Computed values

We ran DFT (PBE) on InAl3Ga2N6 (No. 6) and found that its excess enthalpy over a mechanical mixture of Pm InGa5N6 and Pm InAl5N6 is -3.219 meV per atom.